Calculated properties

Ti (titanium) in P63/mmc, #194, migration of the helium interstitial, at the highest-energy saddle point for 3D diffusion, He coordinated by 4 Ti
functional: r²SCAN
d_min(He-Ti): 1.91 Å
distance from He to the nearest ideal Ti lattice site: 1.73 Å
helium hopping distance: 2.32 Å

wurtzite-phase ZnO (10-10), bare prior to replacing O with 2 Cl (1.5 per square nanometre), recoil ejection of Zn from the surface, kick along the outward normal to the Zn atom, which has 2 Zn-O and 2 Zn-Cl bonds to the surface and lies 2.85 Å below the highest atom, 1.34 nm² cell at 0 K, one trajectory after a recoil of 13.85 eV, the departing fragment being the kicked atoms with any ligands that hung on them, less any that have broken away
functional: r²SCAN molecular dynamics
drag-back force on the escaping fragment at 67.82 fs: 2.03 eV/Å
drag-back force on the escaping fragment at 81.35 fs: 1.79 eV/Å
drag-back force on the escaping fragment at 93.7 fs: 1.67 eV/Å
drag-back force on the escaping fragment at 110.21 fs: 1.70 eV/Å
drag-back force on the escaping fragment at 128.18 fs: 1.45 eV/Å
drag-back force on the escaping fragment at 147.98 fs: 0.55 eV/Å

heavily Cd-doped 4H-SiC (P6_3mc) with 6.25% substitution on the Si sublattice (3.0×10²¹ cm⁻³), ordered array of neutral impurities on hexagonal (h) sites, 4 nearest-neighbor C, pure host's r2SCAN lattice, local symmetry 3m, spin-orbit coupling neglected
functional: r²SCAN
remark: not checked against measurements; another form is close in energy, and other methods may prefer it; the conduction band edge is ill-defined
shift on doping of the fourth-lowest level into which the conduction band edge splits (minority spin): 0.780 eV
spectral weight of the fourth-lowest level into which the conduction band edge splits (minority spin): 9 %

aqueous species La(C3H3O4)(H2O)8²⁺, tricapped trigonal prismatic, singlet, ligand bound by 1 carboxyl O, protonated at carboxyl O; ligand, in any protonation state: malonate
functional: B3LYP-D4/C-PCM with no outer waters
highest normal-mode frequency (harmonic): 3839 1/cm

α-cristobalite SiO2(101) with 4.9 single silanols per nm², band of the Si-O stretch of OH bonded to Si (mixed with the motion of the slab's own bonds; the lower in wavenumber of 2 such; 2 modes per cell) at the reacting site after the step O-H* + SiMe2(NMe2)2 → O-SiMe2(NMe2)* + HNMe2, 1.6 nm² cell
functional: PBEsol
remark: such values missed their lab check in r2SCAN+rVV10; the product may have lower forms
intensity-weighted band center in the harmonic approximation: 896 1/cm

reaction Ir(CH2CHCHCH2)(Cp)* → Ir(CH2CHCCH2)(Cp)* + H* on Ir(211) precovered with 7.7 CO per nm², surface cell area 1.82 nm²
functional: harmonic transition-state theory on r²SCAN+rVV10//rev-vdW-DF2
remark: the same calculation in rev-vdW-DF2 missed its lab check on clean surfaces' barriers; may be too fast, as any rise to the separated fragments isn't counted
log10 of the forward rate constant in s⁻¹ at 200 °C: 5.1
log10 of the forward rate constant in s⁻¹ at 300 °C: 6.5
log10 of the forward rate constant in s⁻¹ at 400 °C: 7.6
log10 of the reactive sticking coefficient at 300 °C, neglecting site blocking by the layer: 0.0

clean (-111)-oriented monoclinic HfO2 surface, Si atom (in Cl2Si; bonded to 2 Cl, and to 2 O of the surface) of the adsorbed product of the step SiCl3* → SiCl2* + Cl* (earlier: Si2Cl6 dissociates at its bond to SiCl3; SiCl3 = trichlorosilyl), θ = 0.76 nm⁻²
functional: r²SCAN ΔSCF on r²SCAN+rVV10 geometries
remark: not checked against measurements; the product may have lower forms
Si 2p3/2 binding energy shift relative to Si bonded to 3 Cl and Si in gas-phase Si2Cl6: -0.88 eV
Si 2p3/2 chemical shift in the initial-state approximation, referenced to silicon bonded to 3 Cl and one Si in the free Si2Cl6 molecule: -0.18 eV
core-hole screening contribution to the Si 2p3/2 binding energy shift with respect to Si bound to 3 Cl and another Si in gaseous Si2Cl6: -0.70 eV

polar orthorhombic ZrO2 (space group Pca2_1) with 6.25% of the cations replaced by Mg and 12.5% by Ta, zero stress, single Zr26Ta4Mg2O64 SQS, homogeneous polarization switching via the tetragonal phase
functional: HSE06 on r²SCAN+rVV10 geometries
remark: not checked against measurements
polarization switching barrier: 35.1 meV per formula unit

exchange reaction WH(CH3)5(g) + BH3(g) → WH2(CH3)4(g) + BH2CH3(g)
functional: PW6B95-D3(BJ)//ωB97X-D3(BJ)
remark: not checked against measurements
enthalpy change of the reaction at 298 K: -64.5 kJ/mol

amorphous In-Ga-Zn oxide (In:Ga:Zn = 5:1:3), Zn atom (bonded to 5 O; to 4 O without the defect; 2.56 Å from the defect) at interstitial H (charge +1; as a hydroxyl; nearest metals Zn at 2.6 Å, In at 2.6 Å, In at 2.7 Å, In at 2.7 Å and In at 2.8 Å)
functional: r²SCAN
remark: such values missed their lab check; a learned potential made the glass
nuclear quadrupole coupling constant C_Q of ⁶⁷Zn: 29.2 MHz
quadrupolar asymmetry parameter ηQ: 0.43

WCl6 adsorbed on the Si-terminated (112) surface of tetragonal WSi2 precovered with Si at 14.5 nm⁻², surface cell area 1.24 nm²
functional: optB88-vdW//rev-vdW-DF2
remark: the same calculation in rev-vdW-DF2 missed its lab check on clean surfaces; the layer rearranges into a lower form than its reference; an adsorbed state may be short-lived; the search may have missed a lower arrangement of the layer
Ead (negative = bound): -2.39 eV
change in E_ads with respect to the pristine surface (positive = less strongly bound): 0.02 eV

the reaction BH3* → BH2* + H* on Ru(0001) precovered with 6.9 Cl per nm², 1.02 nm² cell
functional: r²SCAN+rVV10//rev-vdW-DF2
remark: the same calculation in rev-vdW-DF2 missed its lab check on clean surfaces' barriers; the saddle has no imaginary mode on a rigid slab; any barrier to entering the layer is left out; the saddle is mainly another motion than the bond's breaking
transition-state energy referenced to the vapour-phase reactant: -1.62 eV